Calculated properties

| Compound | System | Method | Remark | Shortest N-Hf bond length between adsorbate and surface [Å] | Shortest Zr-F bond length between adsorbate and surface [Å] | Largest Δd(Zr-N) on adsorption [Å] | Largest Δd(Zr-C) on adsorption [Å] | Largest Δd(C-N) on adsorption [Å] |
|---|---|---|---|---|---|---|---|---|
| ZrCp(NMe2)3 adsorbed on amorphous HfO2 with 6.7 F per nm² | coverage 0.84 per nm², intact | r²SCAN+rVV10 | one small patch, and a learned potential made the glass; the surface is metastable, as it has a lower form | 2.44 | 2.27 | 0.218 | 0.052 | 0.036 |